Formula & Space group & System & Theory & Remark & Result \\
\hline
In$_{3}$B$_{2}$PAs$_{4}$ & Imm2, No. 44 & (010) surface, 7.6 Å thick & PBEsol & doubtful & work function Φ 4.51 eV \\
CaMg$_{2}$MnSe$_{4}$ & Fmmm, No. 69 & neutral Mn-site vacancy (V$_{\mathrm{Mn}}$), 32-site supercell & DSH & - & calculated maximum gap around the Fermi energy 1.467 eV; calculated E$_{gap}$ (HOMO-LUMO) 0.363 eV; M$_{tot}$ per cell 3 μB; largest local spin magnetic moment μ$_{spin}$ 4.705 μB \\
HfCoSi$_{3}$ & Cmmm, No. 65 & (100) surface, 7.6 Å thick & r2SCAN & - & average nearest-neighbor distance 2.320 Å; slab thickness between the outermost nuclei 6.089 Å; shortest nearest-neighbor distance 2.134 Å \\
Pd$_{2}$In & Pnma, No. 62 & (010) surface, 8.4 Å thick & PBEsol & - & work function Φ 4.57 eV \\